Calculated properties

Formula & Space group & System & Method & Remark & net μ$_{spin}$ per cell [μ_B] \\
\hline
2H-WTe$_2$ & P6$_3$/mmc & Ti$_\text{W}$ defect, 5.56% Ti & HSE06 hybrid DFT & doubtful & 2 \\